Calculated properties

With AM05, we obtain for NbTaSr2O7 (Cm, monoclinic) (remark: doubtful: it includes the strain energy of another functional's geometry) a Sr2Nb2O7–Sr2Ta2O7 mixing energy (C2/m endmembers as reference) of 0.044 meV per atom.